DFT results

crystal & space group & case & method & remark & result \\
\hline
InAuSe$_{2}$ & P3m1 & - & PBEsol & - & DOS near E$_{F}$ (about ±0.2 eV) 0.192 states/eV per atom; mean Fermi velocity ⟨v$_{F}$⟩ 3.071 10⁵ m/s \\
Cd$_{2}$SSe & R-3m & - & optB88-vdW & doubtful & DOS near E$_{F}$ (about ±0.2 eV) 0.104 states/eV per atom \\
Ta2TiMoC2 & P3m1 & - & r2SCAN & - & DOS near E$_{F}$ (about ±0.2 eV) 0.532 states/eV per atom \\
NbTaN$_{2}$ & P-3m1 & [1-100]–[0001] shear strain: +1.5% & PBEsol & - & DOS near E$_{F}$ (about ±0.2 eV) 0.204 states/eV per atom; ΔE vs. the undeformed cell 1.626 meV atom⁻¹; shearing stress (τ) 3.325 GPa \\